Calculated properties

| crystal | space group | case | functional | remark | energy relative to the diamond cubic phase [meV per atom] |
|---|---|---|---|---|---|
| graphite (C) | P63/mmc | started as P63/mmc | TM | doubtful: it includes the strain energy of another functional's geometry | -39.32 |
| 4H-Ge | P63/mmc | started as P63/mmc | Tersoff (force field) | - | 0.000 |